formula & symmetry & system & theory & a-axis ρ₀λ figure of merit in the constant-mean-free-path approximation [×10⁻¹⁶ Ω m²] & resistivity–mean free path product for transport along c, constant-λ approximation [×10⁻¹⁶ Ω m²] & ρλ product (constant mean free path, from the direction-averaged conductivity) [×10⁻¹⁶ Ω m²] \\
\hline
Tl₂Au & #140 & cell and coordinates from the r²SCAN meta-GGA & DFT (PBEsol) & 15.4 & 20.6 & 16.8 \\